DFT results

Crystal & Symmetry & Functional & Result \\
\hline
Al$_2$Ca$_3$Si$_2$ & Immm & DFT (r2SCAN) & average frequency weighted by the Ca partial VDOS 155 cm⁻¹; average frequency weighted by the Al partial VDOS 256 cm⁻¹; average frequency weighted by the Si partial VDOS 232 cm⁻¹ \\
MnIn2O4 & Fd-3m & r2SCAN+U & average frequency weighted by the Mn partial VDOS 189 cm⁻¹; average frequency weighted by the In partial VDOS 177 cm⁻¹; average frequency weighted by the O partial VDOS 419 cm⁻¹ \\
δ-AlH$_3$O$_3$ & - & DFT (r2SCAN) & average frequency weighted by the Al partial VDOS 415 cm⁻¹; average frequency weighted by the O partial VDOS 492 cm⁻¹; average frequency weighted by the H partial VDOS 1736 cm⁻¹ \\
CsS$_4$TlY$_2$ & P$\bar{6}$m2 & r2SCAN+rVV10 & average frequency weighted by the Cs partial VDOS 69 cm⁻¹; average frequency weighted by the Tl partial VDOS 44 cm⁻¹; average frequency weighted by the Y partial VDOS 147 cm⁻¹; average frequency weighted by the S partial VDOS 215 cm⁻¹ \\